Simulation summary

monoclinic Ba2Ni2Ge2N [C2/m, No. 12] was studied in r²SCAN, where its elastic constant (C11) equals 70.4 GPa, its elastic constant (C12) equals 36.6 GPa, its elastic constant (C13) equals 35.4 GPa, its elastic constant (C22) equals 115 GPa, its elastic constant (C23) equals 45.9 GPa and its elastic constant (C33) equals 98.3 GPa.

tetragonal CaYNiO4 [I4mm, No. 107] was studied in r²SCAN+U, where its mean Bader basin volume (Ca) equals 11.5 Å³, its mean Bader basin volume (Y) equals 12.5 Å³, its mean Bader basin volume (Ni) equals 6.8 Å³ and its mean Bader basin volume (O) equals 12.4 Å³.

tetragonal Bi2ScO4I [P4/mmm, No. 123] was studied in r²SCAN, where its hole mass (in the ab plane) equals 0.44 m_e.

MnScInTe3 [P21/m] was studied in r²SCAN+rVV10 shifted to the HSE06 gap, where its refractive index at 589 nm (at 24° from a) equals 3.94, its refractive index at 589 nm (at 41° from c) equals 4.41 and its refractive index at 589 nm (along b) equals 4.53.